First-principles data

DFT (LDA) gives orthorhombic antipolar ZrO2 (space group No. 61, Pbca) containing germanium on 6.25% of its cation sites (clamped to the polar phase's (001) plane at +2% biaxial strain, in its own lowest orientation, one quasi-random Zr30Ge2O64 cell) (remark: not checked against measurements) a minimum pseudocubic lattice parameter of 4.881 Å, a length of the middle pseudocubic axis of 5.098 Å and a length of the longest pseudocubic cell edge of 5.333 Å.
r2SCAN+rVV10 gives Al-doped antipolar o-ZrO2 (Pbca), Al on 6.25% of cation sites, 1.56% compensating and 1.56% uncompensated V_O as fractions of O sites (stress-free, one quasi-random Zr30Al2O62 cell) (remark: not checked against measurements) a minimum pseudocubic lattice parameter of 5.022 Å, a length of the middle pseudocubic axis of 5.068 Å and a length of the longest pseudocubic cell edge of 5.221 Å.
r2SCAN+rVV10 gives tetragonal (P42/nmc) ZrO2 with Ga on 6.25% of the cation sites and V on 6.25% of the cation sites (stress-free, one quasi-random Zr28Ga2V2O64 cell) (remark: not checked against measurements; the tetragonal cell is distorted, and is tetragonal only on average) a minimum pseudocubic lattice parameter of 5.072 Å, a length of the middle pseudocubic axis of 5.085 Å and a length of the longest pseudocubic cell edge of 5.219 Å.
r2SCAN+rVV10 predicts that monoclinic (P21/c) Hf0.5Zr0.5O2 with Nb on 12.5% of cation sites and N on 6.25% of anion sites (stress-free, one quasi-random Hf14Zr14Nb4O60N4 cell) (remark: not checked against measurements) has a minimum pseudocubic lattice parameter of 5.094 Å, a length of the middle pseudocubic axis of 5.181 Å and a length of the longest pseudocubic cell edge of 5.279 Å.